Computed values

crystal & system & theory & remark & result \\
\hline
substrate-free HfO2 film 5 cation layers thick, cut parallel to the (101) plane of the tetragonal P42/nmc crystal & Miller indices based on a 3.6 × 3.6 × 5.2 Å unit cell, each surface carrying 4 extra O in peroxide form per 45 Å² cell & r²SCAN+rVV10 & not checked against measurements; the film left that phase as it relaxed, and what it became depends on the search & average bond length of 3-fold coordinated O at the surface with the lower vacuum level 2.09 Å; average Bader charge of O bonded to 3 cations at the surface with the lower vacuum level -1.29 e; average bond length of 4-fold coordinated O at the surface with the lower vacuum level 2.17 Å; average Bader charge of O bonded to 4 cations at the surface with the lower vacuum level -1.34 e; mean bond length of peroxide O bound to 2 cations (at the face with the lower vacuum level) 2.19 Å; mean Bader charge of peroxide O bound to 2 cations (at the face with the lower vacuum level) -0.65 e \\
a free-standing (101) film of 5 cation layers cut from tetragonal (P42/nmc) ZrO2 & indexed on a 3.6 × 3.6 × 5.2 Å cell, 2×1 cell, bare & r²SCAN+rVV10 & not checked against measurements & average surface M–O_3c bond length 2.24 Å; mean Bader charge of 3-coordinate oxygen at the surface -1.34 e; average surface M–O_4c bond length 2.21 Å; mean Bader charge of 4-coordinate oxygen at the surface -1.34 e \\
free-standing (011) slab of monoclinic (P21/c) Hf0.5Zr0.5O2 with 8 cation layers & Hf and Zr on alternate atomic planes, top and bottom surfaces each with 3 × (2 F in place of one O) per 38 Å² cell & r²SCAN+rVV10 & not checked against measurements & average bond length of 3-fold coordinated O at the surface with the higher vacuum level 2.08 Å; average Bader charge of O bonded to 3 cations at the surface with the higher vacuum level -1.28 e \\